Al3Mg2 (R-3m) by r²SCAN -> formation enthalpy 0.06 eV atom⁻¹
SnIn2Rh2 (P-3m1) by r²SCAN -> formation enthalpy -0.48 eV atom⁻¹
V4PuN4 (I4/m) by r²SCAN -> formation enthalpy -1.30 eV atom⁻¹
Mg6CuCaO8 (P4/mmm) by r2SCAN+U -> formation enthalpy -2.70 eV atom⁻¹